{"formula": "HfSb2", "sg": "Pnnm", "case": "(010) surface, 11.2 Å film", "xc": "r2SCAN", "remark": "doubtful", "density of states N(E) averaged over approximately EF ± 0.2 eV [states/eV per atom]": 0.369}
{"formula": "TiNi₂Cu", "sg": "#59", "case": "(001) slab, d_slab = 4.4 Å", "xc": "LDA", "density of states N(E) averaged over approximately EF ± 0.2 eV [states/eV per atom]": 0.829}
{"formula": "TbGa2", "sg": "P6/mmm", "case": "(11-20) surface, 4.2 Å film", "xc": "r2SCAN", "remark": "doubtful: the cell isn't fully relaxed", "density of states N(E) averaged over approximately EF ± 0.2 eV [states/eV per atom]": 1.494, "spin polarisation near the Fermi level [%]": -46.37, "maximum spin magnetic moment on a single atom [μB]": 6.030}
{"formula": "Sc3TiIr4", "sg": "P4/mmm", "case": "(110) surface, 10.9 Å film", "xc": "HSE06", "density of states N(E) averaged over approximately EF ± 0.2 eV [states/eV per atom]": 0.481}